1. Sr2ScIn3O8 (space group R-3m, #166): r²SCAN+rVV10 CBM effective mass 0.33 m0
2. Na2ZnSnSe4 (space group I-42m, #121), at 2 gigapascals: r²SCAN (remark: doubtful) CBM effective mass 0.46 m0
3. MgLa2GeO6 (space group R-3, #148): TM CBM effective mass 1.46 m0
4. Be2Si2P3Sb (space group C2, #5): r²SCAN CBM effective mass 0.29 m0
5. C4H16B5NO11 (space group P1, #1): rVV10 (remark: doubtful: the cell isn't fully relaxed) CBM effective mass 0.72 m0
6. BaSrBi4O12 (space group C2/m), +0.8% biaxial strain in the (001) plane: mBJ CBM effective mass 0.65 m0
7. InAs2Al2P5 (space group C2221, #20): r²SCAN (remark: doubtful) CBM effective mass 0.11 m0
8. C5H11NO2 (space group P21/c, #14), at 4 gigapascals: HSE06+D3(BJ) (remark: doubtful) CBM effective mass 3.10 m0
9. BaAl2ZrO6 (space group P21/c, #14), at 10 gigapascals: r²SCAN (remark: doubtful: two programs disagree under PBEsol) CBM effective mass 0.88 m0
10. 2H-YCuO2, +2.4% (10-10) biaxial strain, out-of-plane dimension fixed: GGA-PBEsol CBM effective mass 0.70 m0
11. CH3Br (space group Cmc21): LDA CBM effective mass 0.76 m0
12. CO2 (space group P42/mnm, #136), at 6 gigapascals: MVS CBM effective mass 0.79 m0
13. Hf2ZrTiO8 (space group P-42m, #111), (001)-plane biaxial strain: -0.5%: GGA-PBEsol (remark: doubtful) CBM effective mass 1.95 m0
14. CaZnCdSO6 (space group R3, #146): r²SCAN CBM effective mass 0.33 m0
15. Ga3Al5PAs7 (space group R3m, #160), at 3 gigapascals: MVS CBM effective mass 0.33 m0
16. double perovskite La2ZnPtO6: r²SCAN (remark: doubtful) CBM effective mass 1.20 m0
17. MgHfO3 (space group R-3, #148): GGA-PBEsol CBM effective mass 1.95 m0
18. In5AlP6 (space group Pm, #6), +2.25% (010) biaxial strain, out-of-plane dimension fixed: GLLB-SC CBM effective mass 0.09 m0
19. Li4AlGa3O8 (space group P1): GGA-PBEsol CBM effective mass 0.42 m0
20. C6H2B2Cl2O4 (space group P-1), at 2 GPa: mTASK (remark: doubtful) CBM effective mass 2.30 m0
21. HfTi3O8 (space group C222, #21): WC CBM effective mass 0.64 m0
22. HfTiPt2S8 (space group P2/m, #10): rev-vdW-DF2 (remark: doubtful) CBM effective mass 0.46 m0
23. Ba2ZrSnO6 (space group P4/mmm, #123): SCAN CBM effective mass 0.32 m0
24. ZrPt2SSe5 (space group Cm, #8): r²SCAN+D3(BJ) CBM effective mass 0.42 m0